Calculated properties

Ti₄Nb₄Rh (I4/mmm, #139), (100)-oriented surface, 9.6 Å slab
functional: rev-vdW-DF2
vacuum work function: 3.63 eV

Ti3Al (P63/mmc), (10-10) surface, 14.8 Å film
functional: DFT (LDA)
vacuum work function: 3.41 eV

NbZnGa (P4/nmm, #129), (100)-oriented surface, 9.2 Å slab
functional: DFT-HSE06
vacuum work function: 4.33 eV

SrPd₂P₄ (I4/mmm, #139), (100)-oriented surface, 6.9 Å slab
functional: DFT-PBEsol
vacuum work function: 4.34 eV